Compound & Symmetry & Case & Theory & Computed band-gap energy [eV] \\
\hline
trigonal In3P2Sb & P3m1 & (11-20) surface, 6.5 Å thin film & HSE & 1.01 \\
tetragonal Al4SbAs2P & P-42m & - & HSE06@PBE & 1.26 \\